Calculated properties

InLiSc2 (Cmcm) by DFT (PBEsol) (remark: doubtful) => bulk resistivity at room temperature 53.3 micro-ohm cm
SnTi2Zn2 (Cmmm) by DFT (PBEsol) => bulk resistivity at room temperature 46.7 micro-ohm cm
AgBaCdGe2 (I-4m2) by DFT (PBEsol) => bulk resistivity at room temperature 22.2 micro-ohm cm
As2HfSi2Zr (P4mm), same cell size and shape as HfZrGe2As2 by DFT (PBEsol) => bulk resistivity at room temperature 21.7 micro-ohm cm